Calculations on KLu(SO₄)₂ [#148] with DFT-r2SCAN yield an E above hull of 0.0 meV per atom, a cohesive energy (E_coh) of 5.05 eV atom⁻¹ and a D_calc of 3.97 g/cm³.
Calculations on Fr₅TlF₆ [#12] with DFT-r2SCAN yield a CBM effective mass of 2.00 m0.
With r²SCAN+U, we obtain for Mg30CoVO32 [P4/mmm] an E_form of -2.96 eV atom⁻¹.
With r²SCAN+rVV10, we obtain for CsLiIn₂Br₈ [#155] an E above hull of 62 meV per atom, a cohesive energy (E_coh) of 2.90 eV atom⁻¹ and a D_calc of 4.15 g/cm³.